Computed values

- rock-salt RbI: DFT-LDA longitudinal sound velocity v$_l$ (polycrystalline) 2.427 km/s, S-wave velocity of the polycrystalline material 1.264 km/s, Debye temperature from elastic constants 118.6 K; vs lab value: longitudinal speed of sound 2.24 km/s (298 K), transverse speed of sound 1.179 km/s (NaCl structure, polycrystal, derived from elastic constants and density, VRH average), Debye temperature 107.3 K (rock salt, 295 K, from elastic constants, Hill average of measured single-crystal constants, ultrasonic pulse)
- B1 CdO: DFT (PBEsol) longitudinal sound velocity v$_l$ (polycrystalline) 5.087 km/s, S-wave velocity of the polycrystalline material 2.450 km/s, Debye temperature from elastic constants 348.4 K; vs lab value: Debye temperature 255 K (NaCl structure, diffraction, neutral-atom scattering factors, X-ray Debye-Waller factors)
- β-HgS (F$\bar{4}$3m), P = 1 GPa: DFT (PBEsol) longitudinal sound velocity v$_l$ (polycrystalline) 3.328 km/s, S-wave velocity of the polycrystalline material 1.397 km/s, Debye temperature from elastic constants 160.6 K; vs lab value: HgS (cinnabar, P3121) at ambient pressure: longitudinal speed of sound 2.4 km/s, transverse speed of sound 1.27 km/s; HgS (phase not stated) at ambient pressure: Debye temperature 152 K (calorimetric, extrapolated to 0 K)
- rock-salt RbH: PET-OMAD-S (machine-learned potential) longitudinal sound velocity v$_l$ (polycrystalline) 3.155 km/s, S-wave velocity of the polycrystalline material 1.815 km/s, Debye temperature from elastic constants 202.2 K